When Ag₃AuY₂ [P4mm, no. 99] is calculated with PET-OMAD-S (machine-learned potential), the E_f is -0.5 eV atom⁻¹. We ran r2SCAN meta-GGA on Ge₉C [R3m, no. 160] and found that its D(E) averaged from about 0.4 eV below to about 0.4 eV above E_F is 0.069 states/eV per atom. We ran SevenNet-l3i5 (machine-learned potential) on Co₄Ir₃ [R3̄m, no. 166] and found that its minimum optical phonon frequency ω_min at the Γ point (imaginary modes negative) is 46.30 cm-1. We ran HSE06 hybrid DFT on the (100) surface of CuScOS [P4/nmm, no. 129] (14.4 Å thick film) (remark: doubtful: the cells may differ in a second way, such as a distortion that only some of them made, so their differences needn't come from the stated change) and found that its ionization potential is 4.7 eV. We ran PBEsol+DMFT on the (001) surface of orthorhombic NbSrO₃ (5.7 Å thick film) and found that its max. long-lived d moment (PM state) is 0.300 μB, its max. d-shell μ_inst is 1.486 μB and its quasiparticle mass enhancement is 1.362. When neutral v(Cu) in Sn₃CuAu₂ [P312, no. 149] (36-atom supercell) is calculated with DFT (PBEsol), the D(E) averaged from about 0.4 eV below to about 0.4 eV above E_F is 0.386 states/eV per atom. When Ga substituting for Zn in Cu2ZnAl2 [P2/c] (1 in 6) is calculated with r2SCAN+D3(BJ), the D(E) averaged from about 0.4 eV below to about 0.4 eV above E_F is 0.210 states/eV per atom. We ran optB88-vdW on Y(Ir) in IrGe₄ [P3₁21, no. 152] (1 in every 6 substituted) and found that its D(E) averaged from about 0.4 eV below to about 0.4 eV above E_F is 0.320 states/eV per atom. We ran DFT (PBEsol) on a neutral Sc vacancy in a sheet of ScBiTe3 (35-atom cell) (remark: doubtful: the moment doesn't fit the electron count, so bands are partly filled on this k-mesh) and found that its calculated largest spacing between adjacent energy levels near the Fermi level is 1.128 eV and its calculated energy gap between occupied and unoccupied states is 0.000 eV. When a neutral Te vacancy (site 2 of 3) in Zn4STe3 [P1] (32-atom cell, from the pure elements) is calculated with r2SCAN+D3(BJ), the defect formation enthalpy ΔH_f is 3.5 eV. When the (001) surface of barium titanate [C2/m, no. 12] (12.1 Å thick film) is calculated with r2SCAN meta-GGA, the surface energy is 0.7 J/m^2. We ran DFT (PBEsol) on Rb₂O₄ICl [C2/m, no. 12] and found that its hole conductivity effective mass (directional harmonic mean) is 1.510 mₑ and its ΔE_mix vs. Cmcm RbO₂Cl and Cmcm RbO₂I is 21.61 meV atom⁻¹. When the (001) surface of Ti4W [P21/m] (20.7 Å film) is calculated with r2SCAN+SOC (remark: doubtful: it includes the strain energy of another functional's geometry), the surface energy is 2.1 J/m^2. We ran HISS on neutral Au(La) (site 1 of 3) in AuRh₂La₅ [Fmmm, no. 69] (32-atom supercell) and found that its D(E) averaged from about 0.4 eV below to about 0.4 eV above E_F is 0.745 states/eV per atom. We ran HSE06 hybrid DFT on the (110) surface of ZnCuPtTa [F4̄3m, no. 216] (13.0 Å thick film) and found that its work function Φ is 4.5 eV. We ran DFT (PBEsol) on Co2Ge3O8 [C2/m] and found that its mean atomic volume is 10 A^3/atom.